| formula | case | functional | remark | harm. freq. [cm^-1] |
|---|---|---|---|---|
| α-cristobalite SiO2(101) with a single-silanol density of 4.9 nm⁻² | band of the antisymmetric B-Cl stretch of Cl bonded to B (mixed with the skeletal bend at B bonded to two Cl and O; one mode per cell) at the reacting site after the step O-H* + BCl3 → O-BCl2* + HCl, computational cell 1.6 nm² in area | DFT-PBEsol | such values missed their lab check in r2SCAN+rVV10; the product may have lower forms | 922 |